| Crystal | Theory | Remark | Result |
|---|---|---|---|
| β-AlxIn1−xGaO3 (x = 0.5)/β-AlInxGa1−xO3 (x = 0.5) interface on β-AlIn0.5Ga0.5O3(001) | a dielectric-dependent hybrid + spin-orbit coupling | this method failed a lab check: barrier for holes | hole barrier from the first layer into the second 0.255 eV |
| β-Ga2O3/β-AlxIn1−xGaO3 (x = 0.75) interface on β-Al0.75In0.25GaO3(010) | a dielectric-dependent hybrid + spin-orbit coupling | this method failed a lab check: barrier for holes | hole barrier from the first layer into the second -0.0204 eV |
| SrZrO3/SrZrxSn1−xO3 (x = 0.25) interface on SrZr0.25Sn0.75O3(001) | a dielectric-dependent hybrid + spin-orbit coupling | - | hole barrier from the first layer into the second 0.0756 eV; calculated first layer's gap 5.91 eV; calculated second layer's gap 5.33 eV |
| KxAg1−xNbO3 (x = 0.5)/LaAlO3 interface on NdGaO3(001) | a dielectric-dependent hybrid + spin-orbit coupling | - | hole barrier from the first layer into the second 0.613 eV; calculated first layer's gap 2.43 eV; calculated second layer's gap 5.44 eV |
| AlAs0.0625Sb0.9375/InAs0.125P0.5625Sb0.3125 on Al0.0625Ga0.9375Sb(001) | HSE06 + spin-orbit coupling | - | hole barrier from the first layer into the second 0.0314 eV; calculated first layer's gap 1.51 eV |
| AlxGa1−xN (x = 0.1875)/In0.3125Al0.1875Ga0.5N interface on GaN(10−10) | HSE06 + spin-orbit coupling | this method failed a lab check: barrier for holes | hole barrier from the first layer into the second -0.298 eV |